First-principles data

Formula & Space group & Method & Remark & B0 [GPa] \\
\hline
Ca4Ru4B3C & I4mm & DFT-PBEsol & doubtful & 44 \\